[BEEF-vdW] SrC2 [P42/mnm, tetragonal]: lowest optical phonon at the zone centre (negative if imaginary) = -63.42 cm⁻¹
[r2SCAN meta-GGA] RbNaZnS2 [C2/c, monoclinic], sheared by +1.8% between the [010] and [100] axes: lowest optical phonon at the zone centre (negative if imaginary) = 39.62 cm⁻¹, mean electronic relative permittivity = 3.715, long-wavelength refractive index (mean over directions) = 1.927
[r2SCAN+D3(BJ)] YAuSTe [R-3m, rhombohedral]: lowest optical phonon at the zone centre (negative if imaginary) = 25.58 cm⁻¹
[r2SCAN meta-GGA] LiIrSe2 [R-3m, rhombohedral] (remark: doubtful: two programs disagree under PBEsol): lowest optical phonon at the zone centre (negative if imaginary) = 88.11 cm⁻¹
[BEEF-vdW] PdAuIn2 [Fm-3m, cubic], same cell size and shape as PdNiIn2: lowest optical phonon at the zone centre (negative if imaginary) = 107.5 cm⁻¹
[GGA-PBEsol] MgCO3 [P321]: lowest optical phonon at the zone centre (negative if imaginary) = 126.2 cm⁻¹, mean lattice thermal conductivity at 300 K = 9.083 W/(m K), lattice thermal conductivity across the c axis at 300 K = 9.547 W/(m K), lattice thermal conductivity along the c axis at 300 K = 8.157 W/(m K), mean lattice thermal conductivity at 300 K with a single isotope of each element = 9.174 W/(m K); vs experimental value: MgCO3 (magnesite, R-3c): thermal conductivity = 5.82 W/(m K) (298 K, natural), thermal conductivity = 5.83 W/(m K) (polycrystal, 298 K)
[r2SCAN meta-GGA] InPO4 [I41/amd, tetragonal]: lowest optical phonon at the zone centre (negative if imaginary) = 108.2 cm⁻¹, mean lattice thermal conductivity at 300 K = 7.822 W/(m K), lattice thermal conductivity across the c axis at 300 K = 7.020 W/(m K), lattice thermal conductivity along the c axis at 300 K = 9.425 W/(m K), mean lattice thermal conductivity at 300 K with a single isotope of each element = 7.834 W/(m K)
[r2SCAN meta-GGA] ordered Ga0.6Al0.4As0.2Sb0.8 [Imm2, orthorhombic], uniaxial strain ε = -1.5% along [010]: lowest optical phonon at the zone centre (negative if imaginary) = 48.23 cm⁻¹
[PET-OMat-S (machine-learned potential)] Cu8Ag [I4/mmm]: lowest optical phonon at the zone centre (negative if imaginary) = 113.7 cm⁻¹
[GGA-PBEsol] GeSi3 [P-4m2], at 2 GPa: lowest optical phonon at the zone centre (negative if imaginary) = 108.9 cm⁻¹, mean lattice thermal conductivity at 300 K = 71.90 W/(m K), lattice thermal conductivity across the c axis at 300 K = 75.29 W/(m K), mean lattice thermal conductivity at 300 K with a single isotope of each element = 79.38 W/(m K); vs experimental value: Si0.75Ge0.25 (alloy, amorphous): thermal conductivity = 0.76 W/(m K) (298 K, cross-plane, sputtered film), thermal conductivity = 0.76 W/(m K) (film, differential 3-omega)
[PET-MAD-S 1.6 (machine-learned potential)] ordered Hf0.5Ti0.5MoN2 [P2/m, monoclinic]: lowest optical phonon at the zone centre (negative if imaginary) = -116.5 cm⁻¹
[GGA-PBEsol] MgSc2Ta [Cmmm]: lowest optical phonon at the zone centre (negative if imaginary) = 94.92 cm⁻¹, electron-phonon coupling constant λ = 0.738, electrons' mean free path at 300 K = 2.817 nm